Compound; Symmetry; Case; Functional; Remark; Ea = E_f + Em for diffusion in the ab plane mediated by Ti antisite-vacancy pairs at 300 °C, effective value [eV]
tetragonal TiAl3; I4/mmm, #139; 0.2 at% Ti above stoichiometry, D0_22 (tI8) polymorph; r2SCAN + dilute-defect thermodynamics; "this method missed its lab check on diffusion in compounds; uses lower magnetic states in which it wasn't relaxed"; 3.19